| crystal | system | functional | remark | initial-state ΔBE(Zn 1s) vs. the Zn mean in the defect-free film [eV] | ΔE$_B$(Zn 1s, initial state) with respect to the same site in the defect-free cell [eV] |
|---|---|---|---|---|---|
| low-density a-InGaZnO$_4$ model with ρ = 5.53 g·cm⁻³ | Zn atom (bonded to 5 O; 3.16 Å from the defect) at an O vacancy (charge 0; the missing O was bonded to 2 In and 1 Ga; nearest metals In at 1.5 Å, Ga at 1.7 Å, In at 2.5 Å, Zn at 3.2 Å and In at 3.5 Å) | r2SCAN | not checked against measurements; a learned potential made the glass; with the core hole its sign may differ | -0.43 | 0.03 |